Simulation summary

[r²SCAN+U] Mn4B2S6O25 (P-3), (10-11) slab, terminated by O (out of MnO3) over half a plane of O, S, MnO2 (out of MnO3) and O: filled surface states above valence top = 0.78 eV, tensile surface stress averaged over directions = 0.4 N/m
[r2SCAN] ZrVSi (P4/nmm), (101) slab, terminated by half a plane of Zr over V: work function = 3.48 eV